crystal  system  functional  remark  result
bulk GaP (F-43m) in which 3.12% of the phosphorus sites are occupied by selenium (impurity density 7.7×10²⁰ cm⁻³)  periodically repeated neutral dopants, lattice constants fixed at the undoped r2SCAN values, no SOC  HSE06 on r2SCAN geometries  this method missed its lab check  optical effective mass (undoped host with as many electrons in rigid bands) 0.420 m_e; unscreened plasma energy (undoped host with as many electrons in rigid bands) 1.59 eV
P-4m2 InAlP2 with 6.8×10²⁰ Zn atoms/cm³ occupying 6.25% of the Al positions  ordered alloy, neutral dopants in a periodic supercell, undoped r2SCAN lattice parameters, without SOC  HSE06 on r2SCAN geometries  this method missed its lab check  optical effective mass (undoped host with as many holes in rigid bands) 0.637 m_e; unscreened plasma energy (undoped host with as many holes in rigid bands) 1.21 eV
bulk BP (F-43m) in which 1.56% of the phosphorus sites are occupied by selenium (impurity density 6.7×10²⁰ cm⁻³)  periodically repeated neutral dopants, lattice constants fixed at the undoped r2SCAN values, no SOC  TASK on r2SCAN geometries  the same calculation in HSE06 missed its lab check  optical effective mass (undoped host with as many electrons in rigid bands) 0.352 m_e; unscreened plasma energy (undoped host with as many electrons in rigid bands) 1.62 eV